Computed values

crystal	space group	case	functional	surface energy [J/m2]
Fe2AlSi	Pm-3m	(221) surface	r2SCAN	2.04
GaAl2P3	Cc	(13-3) surface	r2SCAN+rVV10	1.14
(323) Ti5NbIr6 surface	Immm, orthorhombic	-	r2SCAN	2.65
L12 CrPt3	Pm-3m	(221) surface	r2SCAN	2.07